{"formula": "wurtzite AlAs", "sg": "P63mc", "case": "+2% uniaxial strain along [0001], other dimensions held", "xc": "rSCAN", "hole conductivity effective mass (directional harmonic mean) [m0]": 0.310, "strain energy [meV per atom]": 4.455, "uniaxial stress (+ tensile, − compressive) [GPa]": 3.099}
{"formula": "NbLuO₄", "sg": "I4₁/amd", "xc": "N12", "hole conductivity effective mass (directional harmonic mean) [m0]": 1.514, "median optical transition energy [eV]": 8.273}
{"formula": "Cd3SnSi2O8", "sg": "C2/m", "xc": "PBEsol+U", "remark": "doubtful", "hole conductivity effective mass (directional harmonic mean) [m0]": 5.567}
{"formula": "AlAgS₂", "sg": "Pna2₁", "case": "+3% uniaxial strain along [001]", "xc": "DFT (PBEsol)", "remark": "doubtful", "hole conductivity effective mass (directional harmonic mean) [m0]": 0.714}
{"formula": "Ca3P2O8", "sg": "Cmce", "xc": "DFT (PBEsol)", "hole conductivity effective mass (directional harmonic mean) [m0]": 2.829}
{"formula": "UCa₂P₂O₁₀", "sg": "C2/m", "xc": "hybrid DFT (HSE06)", "remark": "doubtful", "hole conductivity effective mass (directional harmonic mean) [m0]": 3.075}
{"formula": "CsCl-type CsBr", "sg": "Pm-3m", "case": "-0.8% biaxial strain in the (110) plane", "xc": "TPSS", "remark": "doubtful", "hole conductivity effective mass (directional harmonic mean) [m0]": 1.338}
{"formula": "LaCsS₂", "sg": "R-3m", "case": "+1.6% biaxial strain in the (11-20) plane, other dimensions held", "xc": "DFT (r2SCAN)", "remark": "doubtful", "hole conductivity effective mass (directional harmonic mean) [m0]": 0.909}
{"formula": "SnGe2SiO8", "sg": "Cmmm", "case": "-1.6% uniaxial strain along [010]", "xc": "mBJ", "hole conductivity effective mass (directional harmonic mean) [m0]": 1.742}
{"formula": "CuSrSF", "sg": "P4/nmm", "case": "-1.2% uniaxial strain along [001]", "xc": "DFT (PBEsol)", "remark": "doubtful", "hole conductivity effective mass (directional harmonic mean) [m0]": 0.856}
{"formula": "CdAgCsTe₂", "sg": "I-4m2", "xc": "mBJ", "hole conductivity effective mass (directional harmonic mean) [m0]": 0.649, "median optical transition energy [eV]": 5.019}
{"formula": "SrPbSn2O6", "sg": "P42/mcm", "xc": "LMBJ", "hole conductivity effective mass (directional harmonic mean) [m0]": 1.242}
{"formula": "alpha-O", "sg": "C2/m", "xc": "HSE06+D3", "remark": "doubtful", "hole conductivity effective mass (directional harmonic mean) [m0]": 5.352}
{"formula": "PdPtSe2O6", "sg": "P-1", "case": "-1% uniaxial strain along [001]", "xc": "r²SCAN+rVV10", "hole conductivity effective mass (directional harmonic mean) [m0]": 2.360}
{"formula": "1T-HfS₂", "sg": "P-3m1", "case": "-2% uniaxial strain along [0001]", "xc": "rev-vdW-DF2", "hole conductivity effective mass (directional harmonic mean) [m0]": 0.620, "strain energy [meV per atom]": 1.416, "uniaxial stress (+ tensile, − compressive) [GPa]": -0.921}
{"formula": "C2H8CdI2N4O2", "sg": "P21/c", "xc": "SG4", "hole conductivity effective mass (directional harmonic mean) [m0]": 2.291}